{"formula": "cupric chromate (CuCrO4)", "sg": "Cmcm, orthorhombic", "xc": "DFT-HSE06", "magnetic moment [Bohr magnetons per atom]": 0.17}